Computed values

When a dilute Cu impurity in magnesium nickel rhodium boride Mg₂NiRh₅B₂ (P4/mbm) is calculated with DFT (r2SCAN) (remark: it replaces Ni; with a chemical potential of -0.33 eV for the replaced atom), the heat of solution from its element is -0.53 eV. We ran DFT (r2SCAN) on a dilute Al impurity in AlB2-type zirconium diboride (P6/mmm) (remark: it replaces Zr; with a chemical potential of -3.19 eV for the replaced atom) and found that its heat of solution from its element is 0.39 eV. We ran DFT (r2SCAN) on a dilute V solute in ScNiSn (P-62m) (remark: it replaces Sc; with a chemical potential of -1.41 eV for the replaced atom) and found that its heat of solution from its element is 0.49 eV. We ran DFT (r2SCAN) on a dilute P impurity in delta-tungsten mononitride (P-6m2) (remark: it replaces N; with a chemical potential of -0.94 eV for the replaced atom) and found that its heat of solution from its element is 0.16 eV. When a dilute Fe impurity in α-titanium is calculated with DFT (r2SCAN) (remark: it replaces Ti), the heat of solution from its element is 0.47 eV, the heat of solution at saturation is 0.93 eV, the change of volume is -5.2 Å³ per solute atom and the solute moment is 3.0 μB. We ran DFT (r2SCAN) on a dilute Ta solute in YSi2 (P6/mmm) (remark: it replaces Si; with a chemical potential of 0.0 eV for the replaced atom) and found that its heat of solution from its element is 1.00 eV. We ran DFT (r2SCAN) on a dilute Cu impurity in CrB-type nickel monoboride (remark: it replaces Ni; with a chemical potential of -0.49 eV for the replaced atom) and found that its heat of solution from its element is 0.84 eV. We ran DFT (r2SCAN) on dilute barium replacing titanium in N₃OTi₄ (Pm-3m) (remark: with a chemical potential of -1.0 eV for the replaced atom) and found that its heat of solution from its element is 5.85 eV.